Simulation summary

Crystal & Case & Theory & Remark & Result \\
\hline
InGaZnO$_4$ (amorphous) & O atom (bonded to 1 In and 2 Ga; 3.75 Å from the defect) at an O vacancy holding one H (charge -1; as H on metal; the missing O was bonded to 3 In and 1 Ga; nearest metals In at 1.6 Å, In at 1.8 Å, In at 2.2 Å, Zn at 3.5 Å and Ga at 3.6 Å) & LAK on r²SCAN geometries & such values missed their lab check; a learned potential made the glass; metals trap two of the electrons, and in HSE06 such forms are almost never as stable as charge +1 & nuclear quadrupole coupling constant C_Q of ¹⁷O 5.18 MHz \\
amorphous In-Ga-Zn oxide (In:Ga:Zn = 5:1:6) & O atom (bonded to 1 In and 3 Zn at 2.02 to 2.16 Å), defect-free, quenched sample 4 & HSE06 on r²SCAN geometries & such values missed their lab check; a learned potential made the glass & nuclear quadrupole coupling constant C_Q of ¹⁷O 3.60 MHz \\
amorphous In-Ga oxide (In:Ga = 1:1) & O atom (bonded to 3 In; 3.57 Å from the defect) at an O vacancy holding one H (charge -1; as H on metal; the missing O was bonded to 3 In; nearest metals In at 1.7 Å, In at 1.9 Å, In at 2.4 Å, Ga at 3.4 Å and In at 3.4 Å) & LAK on r²SCAN geometries & such values missed their lab check; a learned potential made the glass; metals trap two of the electrons, and in HSE06 such forms are almost never as stable as charge +1 & nuclear quadrupole coupling constant C_Q of ¹⁷O 4.11 MHz \\
amorphous In-Ga oxide (In:Ga = 2:1) & O atom (bonded to 2 In and 2 Ga at 1.92 to 2.26 Å), defect-free, quenched sample 2 & DFT (r2SCAN) & such values missed their lab check; a learned potential made the glass & nuclear quadrupole coupling constant C_Q of ¹⁷O 1.77 MHz; quadrupole asymmetry parameter η 0.65 \\